Computed values

Compound  Space group  Method  Magnetic moment [Bohr magnetons per atom]
LiZr$_{6}$Zn$_{7}$  R-3  r2SCAN meta-GGA  0.0
BaPtSb  P-6m2  r2SCAN+rVV10  0.0